At the DLPNO-CCSD(T)/CBS//B3LYP-D4 plus ωB97M-V/SMD solvation level, the aqueous cleavage of the Si-H bond of Si(SiH3)(NH2)(OH)-H (a cluster model of silicon with nitrogen) by HF (3 further explicit waters, etchant at 1 mol/L, associative path) (remark: this method missed its lab check; probably overstates the barrier, as another protonated group would leave first) shows a Gibbs free energy of activation ΔG‡ at 25 °C for the greatest climb from the reactants or any previously reached minimum (whether or not on the path) of 109.7 kJ/mol and a log10 of the pseudo-first-order Eyring rate constant per bond in s⁻¹ at 25 °C and 1 mol/L etchant of -6.4.

According to PBE0-D3(BJ)/SMD//B3LYP-D4, the aqueous cleavage of the Zn-O bond of Zn(OH)(H2O)2-OZn(OH)(H2O)2 (a cluster model of an oxide of In, Ga, Zn or Sn, such as IGZO or ITO) by H2PO4⁻ (3 further explicit waters, etchant at 1 mol/L, a path on which the metal first binds the new group) (remark: this method missed its lab check; the metal has fewer neighbors than in many solids, so may react far more easily than its film; the metal may hold too few waters; ωB97M-V's barriers on metals are below measured ones; forms with a further bridge, which can be much lower, were left out) has a Gibbs free energy barrier at 25 °C (largest rise from the reactants or any preceding minimum) of 27.2 kJ/mol and a log10 of the pseudo-first-order Eyring rate constant per bond in s⁻¹ at 25 °C and 1 mol/L etchant of 8.0.

According to LC-ωPBE-D3(BJ)/SMD//B3LYP-D4, the aqueous oxidation of the Si-H bond of SiH(SiH3)2-H (a cluster model of silicon) by H2O2 with HCl (3 further explicit waters, etchant at 1 mol/L, its parts already together, one-step oxidation) (remark: this method missed its lab check) has a Gibbs free energy barrier at 25 °C (largest rise from the reactants or any preceding minimum) of 161.5 kJ/mol and a log10 of the Eyring rate constant per bond (s⁻¹) at 25 °C and 1 M preassociated etchant of -15.5.

According to r2SCAN-D4/SMD//B3LYP-D4, the aqueous oxidation of the Si-H bond of Si(SiH3)2F-H (a cluster model of silicon) by H2O2 with HF (3 further explicit waters, etchant at 1 mol/L, its parts already together, an alternative to the lowest path found, multistep oxidation) (remark: this method missed its lab check) has a Gibbs free energy barrier at 25 °C (largest rise from the reactants or any preceding minimum) of 63.7 kJ/mol.

According to ωB97M-V/C-PCM//B3LYP-D4, Si–O bond cleavage in the low-k organosilicate cluster model Si(CH3)3–OSiH3 by OH⁻ with N(CH3)4⁺ in aqueous solution (3 further explicit waters, etchant at 1 mol/L, its parts already together, associative path) (remark: this method missed its lab check) has a Gibbs free energy barrier at 25 °C (largest rise from the reactants or any preceding minimum) of 61.5 kJ/mol and a log10 of the Eyring rate constant per bond (s⁻¹) at 25 °C and 1 M preassociated etchant of 2.0.

At the ωB97M-V/SMD//B3LYP-D4 level, the splitting of the B–O bond of B(OH)2-OSi(OH)3 (a molecular model of borosilicate glass) on reaction with H3PO4 in water (2 further explicit waters, etchant at 1 mol/L, associative path) (remark: this method missed its lab check) shows a Gibbs free energy barrier at 25 °C (largest rise from the reactants or any preceding minimum) of 54.2 kJ/mol, a log10 of the pseudo-first-order Eyring rate constant per bond in s⁻¹ at 25 °C and 1 mol/L etchant of 3.3 and a dilute-limit log k at 25 °C (k = second-order Eyring rate constant per bond in M⁻¹ s⁻¹) of 3.3.

At the ωB97M-V/C-PCM//B3LYP-D4 level, Si-N bond breaking by acid hydrolysis (H3O⁺ in water, Si3N4 cluster model SiF3-NH2) (3 further explicit waters, etchant at 1 mol/L, an alternative to the lowest path found, associative path) (remark: this method missed its lab check; rough, as a constrained structure stands in for a saddle; a structure keeps a stray imaginary mode; probably too high, as the hydronium must stay beside the bond; ωB97M-V's Si-N barriers are far below those from measured etch rates) shows a Gibbs free energy barrier at 25 °C (largest rise from the reactants or any preceding minimum) of 61.4 kJ/mol.

At the r2SCAN-D4/SMD//B3LYP-D4 level, the reaction of Ge(OH)3-F with aqueous H3O⁺ that breaks the Ge-F bond by acid hydrolysis (3 further explicit waters, etchant at 1 mol/L, associative path) (remark: this method missed its lab check; probably too high, as the hydronium must stay beside the bond) shows a Gibbs free energy barrier at 25 °C (largest rise from the reactants or any preceding minimum) of 56.2 kJ/mol and a log10 of the pseudo-first-order Eyring rate constant per bond in s⁻¹ at 25 °C and 1 mol/L etchant of 2.9.

According to PBE0-D3(BJ)/SMD//B3LYP-D4, SiO2 etching in water (cluster Si(OH)3-OSiH3, Si-O bond broken by 2 HF) (3 further explicit waters, etchant at 1 mol/L, its parts already together, associative path) (remark: this method missed its lab check) has a Gibbs free energy barrier at 25 °C (largest rise from the reactants or any preceding minimum) of 60.8 kJ/mol and a log10 of the Eyring rate constant per bond (s⁻¹) at 25 °C and 1 M preassociated etchant of 2.1.

According to ωB97M-V/C-PCM//B3LYP-D4, Ga(OH)2(H2O)–NH2 + H3O⁺(aq) (Ga–N acid hydrolysis, GaN cluster model) (3 further explicit waters, etchant at 1 mol/L, hydrolysis) (remark: this method missed its lab check; the metal has fewer neighbors than in many solids, so may react far more easily than its film; the metal may hold too few waters; ωB97M-V's barriers on metals are below measured ones) has a Gibbs free energy barrier at 25 °C (largest rise from the reactants or any preceding minimum) of 38.9 kJ/mol and a log10 of the pseudo-first-order Eyring rate constant per bond in s⁻¹ at 25 °C and 1 mol/L etchant of 6.0.

According to r2SCAN-D4/SMD//B3LYP-D4, Hf–O bond cleavage by HF in the hafnium silicate cluster model Hf(OH)3-OSi(OH)3 in aqueous solution (3 further explicit waters, etchant at 1 mol/L, an alternative to the lowest path found, a path on which the metal first binds the new group) (remark: this method missed its lab check; the metal has fewer neighbors than in many solids, so may react far more easily than its film; the metal may hold too few waters; ωB97M-V's barriers on metals are below measured ones; forms with a further bridge, which can be much lower, were left out) has a Gibbs free energy barrier at 25 °C (largest rise from the reactants or any preceding minimum) of 60.1 kJ/mol.

According to PBE0-D3(BJ)/SMD//B3LYP-D4, the aqueous cleavage of the Si-O bond of Si(CH2Cl)(OH)2-OSiH3 (a cluster model of a low-k film or a silane's monolayer) by HF with H3O⁺ (3 further explicit waters, etchant at 1 mol/L, its parts already together, an alternative to the lowest path found, associative path) (remark: this method missed its lab check; the vibrations don't confirm a saddle) has a Gibbs free energy barrier at 25 °C (largest rise from the reactants or any preceding minimum) of 73.4 kJ/mol.